Simulation summary

Q: What does transition-state theory on rev-vdW-DF2//r2SCAN+rVV10 give for the reaction O-H* + Ru(chd)(CO)3 → O-Ru(CO)3(chd·H)* (Ru(chd)(CO)3 = tricarbonyl(1,3-cyclohexadiene)ruthenium) at a full inhibitor layer of bis(dimethylamino)dimethylsilane (bound by SiMe2(NMe2)2 + H* → SiC4H12N* + C2H7N; 2.1 per nm²) on amorphous SiO2 film surface with an areal OH density of 4.1/nm² (1.45 nm² cell, gas at 10 Pa) (remark: not checked against measurements; from a constrained structure, not a true saddle; one patch of a glass that a learned potential made; the final products' energy is unknown; the slab has a lower form; with estimated vibrations)?
A: The log10(net TOF / s⁻¹) at 150 °C, without competing reactions is -49.3, the log10(net TOF / s⁻¹) at 250 °C, without competing reactions is -40.2 and the log10(net TOF / s⁻¹) at 350 °C, without competing reactions is -34.0.